Calculated properties

GGA-PBEsol run on tetragonal yttrium niobate (No. 141), same cell size and shape as YVO4 finished: static k value = 10.1